Simulation summary

2H-MoS2 (P63/mmc) with Zr on 4.17% of the Mo sites (7.7×10²⁰ cm⁻³) (bulk layered crystal, periodic array of neutral dopants, at the undoped r2SCAN+rVV10 lattice, no spin-orbit coupling) was studied in LAK on r2SCAN+rVV10 geometries (remark: not checked against measurements; its carriers just fill a band of the ordered array, and might be free in a random alloy), where its height of the K conduction valley above the conduction band minimum, undoped host equals 0.039 eV and its change on doping in the energy of the conduction valley at K relative to the band edge equals 0.030 eV.
Within LAK on r2SCAN+rVV10 geometries, 2H-phase MoTe2 (P63/mmc) with 2.08% I-for-Te substitution (dopant concentration 5.4×10²⁰ cm⁻³) (ordered uncharged dopants in a bulk layered crystal, r2SCAN+rVV10-optimized lattice of the undoped material, spin-orbit effects ignored) (remark: not checked against measurements) is found to have a height of the K conduction valley above the conduction band minimum, undoped host of 0.172 eV, a change on doping in the energy of the conduction valley at K relative to the band edge of 0.026 eV, an E_v − E_v,K (undoped host) of 0.025 eV and a doping-induced change in the energy separation between the valence band maximum and the valence valley at K of -0.007 eV.
Within TASK on r2SCAN+rVV10 geometries, 2H-phase MoTe2 (P63/mmc) with 4.17% Ta-for-Mo substitution (dopant concentration 5.4×10²⁰ cm⁻³) (ordered uncharged dopants in a bulk layered crystal, r2SCAN+rVV10-optimized lattice of the undoped material, spin-orbit effects ignored) (remark: not checked against measurements) is found to have a height of the K conduction valley above the conduction band minimum, undoped host of 0.027 eV, a change on doping in the energy of the conduction valley at K relative to the band edge of 0.018 eV, an E_v − E_v,K (undoped host) of 0.038 eV and a doping-induced change in the energy separation between the valence band maximum and the valence valley at K of -0.034 eV.
2H-phase MoS2 (P63/mmc) with 1% Se-for-S substitution (dopant concentration 3.7×10²⁰ cm⁻³) (ordered uncharged dopants in a bulk layered crystal, r2SCAN+rVV10-optimized lattice of the undoped material, spin-orbit effects ignored) was studied in r2SCAN on r2SCAN+rVV10 geometries (remark: not checked against measurements), where its height of the K conduction valley above the conduction band minimum, undoped host equals 0.064 eV and its change on doping in the energy of the conduction valley at K relative to the band edge equals 0.009 eV.
Within r2SCAN on r2SCAN+rVV10 geometries, 2H-MoS2 (P63/mmc) with As on 1.56% of the S sites (5.8×10²⁰ cm⁻³) (bulk layered crystal, periodic array of neutral dopants, at the undoped r2SCAN+rVV10 lattice, no spin-orbit coupling) (remark: not checked against measurements) is found to have a height of the K conduction valley above the conduction band minimum, undoped host of 0.064 eV and a change on doping in the energy of the conduction valley at K relative to the band edge of 0.010 eV.
Within HSE06 on r2SCAN+rVV10 geometries, Re-substituted 2H-MoTe2 (P63/mmc, 12.5% of the Mo sublattice, 1.6×10²¹ dopants/cm³) (bulk layered crystal, periodic neutral dopants, undoped r2SCAN+rVV10 lattice, site symmetry mm2, no SOC) (remark: not checked against measurements; another form is close in energy, and other methods may prefer it) is found to have a height of the K conduction valley above the conduction band minimum, undoped host of 0.175 eV, an E_v − E_v,K (undoped host) of 0.054 eV and a doping-induced change in the energy separation between the valence band maximum and the valence valley at K of -0.073 eV.
Ti-substituted 2H-MoS2 (P63/mmc, 12.5% of the Mo sublattice, 2.3×10²¹ dopants/cm³) (ordered uncharged dopants in a bulk layered crystal, r2SCAN+rVV10-optimized lattice of the undoped material, spin-orbit effects ignored) was studied in LAK on r2SCAN+rVV10 geometries (remark: not checked against measurements), where its height of the K conduction valley above the conduction band minimum, undoped host equals 0.039 eV.